Simulation summary

r2SCAN gives rhombohedral Ga₂Mg in #155 a resistivity from phonons at 300 K (in the basal plane) of 18.18 μΩ cm, a resistivity from phonons at 300 K (along c) of 16.80 μΩ cm, an electron-phonon coupling constant λ of 1.421 and an electrons' mean free path at 300 K of 4.560 nm. r2SCAN predicts that tetragonal AuNiCa₂N in #123 has a resistivity from phonons at 300 K (in the basal plane) of 33.32 μΩ cm, a resistivity from phonons at 300 K (along c) of 8.189 μΩ cm, an electron-phonon coupling constant λ of 0.173 and an electrons' mean free path at 300 K of 14.36 nm. PBEsol gives tetragonal Ni₂PdPtSi₂ in #99 (+1.6% [001] uniaxial strain, lateral dimensions fixed) a resistivity from phonons at 300 K (in the basal plane) of 12.18 μΩ cm, a resistivity from phonons at 300 K (along c) of 15.70 μΩ cm, an electron-phonon coupling constant λ of 0.136 and an electrons' mean free path at 300 K of 22.15 nm. PBEsol gives tetragonal Rh₃Cu in #139 (using the IrRh₃ cell parameters) a resistivity from phonons at 300 K (in the basal plane) of 11.57 μΩ cm, a resistivity from phonons at 300 K (along c) of 31.58 μΩ cm, an electron-phonon coupling constant λ of 0.385 and an electrons' mean free path at 300 K of 5.211 nm. r2SCAN gives tetragonal Ti₂Ge in #139 a resistivity from phonons at 300 K (in the basal plane) of 65.47 μΩ cm, a resistivity from phonons at 300 K (along c) of 33.74 μΩ cm, an electron-phonon coupling constant λ of 0.259 and an electrons' mean free path at 300 K of 6.834 nm. PBEsol gives trigonal ZrLu₂N₃ in #164 (using the Y₂ZrN₃ cell parameters) a resistivity from phonons at 300 K (in the basal plane) of 20.02 μΩ cm, a resistivity from phonons at 300 K (along c) of 40.27 μΩ cm, an electron-phonon coupling constant λ of 0.423 and an electrons' mean free path at 300 K of 7.842 nm. r2SCAN predicts that Ta3MoSi2C2 in P3m1 (on the lattice of Ta3MoGa2C2) has a resistivity from phonons at 300 K (in the basal plane) of 41.94 μΩ cm, a resistivity from phonons at 300 K (along c) of 101.2 μΩ cm, an electron-phonon coupling constant λ of 1.039 and an electrons' mean free path at 300 K of 2.877 nm. r2SCAN gives tetragonal PtLaBN in #129 (remark: doubtful) a resistivity from phonons at 300 K (in the basal plane) of 34.47 μΩ cm, an electron-phonon coupling constant λ of 0.685 and an electrons' mean free path at 300 K of 5.224 nm. r2SCAN predicts that tetragonal ZnIr₃ in #123 has a resistivity from phonons at 300 K (in the basal plane) of 7.552 μΩ cm, a resistivity from phonons at 300 K (along c) of 11.31 μΩ cm, an electron-phonon coupling constant λ of 0.325 and an electrons' mean free path at 300 K of 8.905 nm. PBEsol predicts that BaLaZn2Sn2 in P-3m1 (on the lattice of BaSrZn2Sn2) has a resistivity from phonons at 300 K (in the basal plane) of 70.98 μΩ cm, a resistivity from phonons at 300 K (along c) of 1008 μΩ cm, an electron-phonon coupling constant λ of 0.428 and an electrons' mean free path at 300 K of 3.499 nm. r2SCAN gives rhombohedral RhMg₂Sr in #160 a resistivity from phonons at 300 K (in the basal plane) of 17.64 μΩ cm, a resistivity from phonons at 300 K (along c) of 40.18 μΩ cm, an electron-phonon coupling constant λ of 0.293 and an electrons' mean free path at 300 K of 9.871 nm. r2SCAN predicts that trigonal AlYMgGe₂ in #156 (remark: doubtful) has a resistivity from phonons at 300 K (in the basal plane) of 54.75 μΩ cm, a resistivity from phonons at 300 K (along c) of 87.91 μΩ cm, an electron-phonon coupling constant λ of 0.185 and an electrons' mean free path at 300 K of 17.05 nm. r2SCAN gives CaCuGe in P-6m2 (on the lattice of SrCuGe) a resistivity from phonons at 300 K (in the basal plane) of 15.75 μΩ cm, a resistivity from phonons at 300 K (along c) of 71.52 μΩ cm, an electron-phonon coupling constant λ of 0.465 and an electrons' mean free path at 300 K of 6.767 nm. PBEsol predicts that hexagonal Zr₅C₂N₃ in #187 has a resistivity from phonons at 300 K (in the basal plane) of 81.54 μΩ cm, a resistivity from phonons at 300 K (along c) of 44.80 μΩ cm, an electron-phonon coupling constant λ of 0.811 and an electrons' mean free path at 300 K of 2.615 nm. r2SCAN predicts that Ti3GeN2 in P63/mmc has a resistivity from phonons at 300 K (in the basal plane) of 40.67 μΩ cm, a resistivity from phonons at 300 K (along c) of 48.17 μΩ cm, an electron-phonon coupling constant λ of 0.535 and an electrons' mean free path at 300 K of 3.733 nm. r2SCAN gives tetragonal ZrLaMg₆ in #123 a resistivity from phonons at 300 K (in the basal plane) of 36.65 μΩ cm, a resistivity from phonons at 300 K (along c) of 34.51 μΩ cm, an electron-phonon coupling constant λ of 0.415 and an electrons' mean free path at 300 K of 5.607 nm.